DD-PBE0 on HSE06 geometries run on h-BN, nitrogen-on-boron antisite defect paired with a boron-on-nitrogen antisite defect, at the measured lattice, charge +1, spin 1/2, about Cs symmetry, nucleus: B with 3 N at 1.44 to 1.54 Å, 1.54 Å from the atom with the most spin finished: isotropic ¹¹B hyperfine coupling a = -12.5 MHz, axial ¹¹B hyperfine coupling b (A∥ = a + 2b) = 1.77 MHz, quadrupole coupling eQVzz/h of ¹¹B = 3.23 MHz, net spin on the atom (in its Voronoi cell) = 0.001 electrons